Compound  System  Functional  Remark  Result
In-Zn-O in the amorphous phase (In:Zn at. ratio 5:1)  In atom (bonded to 5 O; 3.12 Å from the defect) at interstitial H (charge -1; as H on metal; nearest metals In at 1.8 Å, In at 2.3 Å, In at 2.5 Å, In at 3.1 Å and In at 3.1 Å)  HSE06 on r2SCAN geometries  such values missed their lab check, which had only other elements; a learned potential made the glass; usually not the lowest form at this charge; includes a lasting rearrangement of the glass  quadrupole coupling C_Q of ¹¹⁵In 171 MHz
W(110) (clean)  band of the C-H stretch of CH bonded to two C and Ru (5 modes per cell) at the reacting site after the step RuCp2 → Ru(C5H5)* + C5H5*, in-plane cell area of 1.1 nm²  rev-vdW-DF2  such values missed their lab check in r2SCAN+rVV10; the product may have lower forms  harmonic wavenumber (intensity-weighted mean) 3152 cm-1